First-principles data

Ni3OsAs4Se4 (P1) / OFR2 / net spin moment 0.00 Bohr magnetons per atom
ScH₂I (P2₁/c) / r2SCAN / net spin moment 0.00 Bohr magnetons per atom
Th-Ru-Ga compound ThRu₂Ga₂ (Fddd) / r2SCAN / net spin moment 0.00 Bohr magnetons per atom
C15 HfZn₂ / r2SCAN / net spin moment 0.34 Bohr magnetons per atom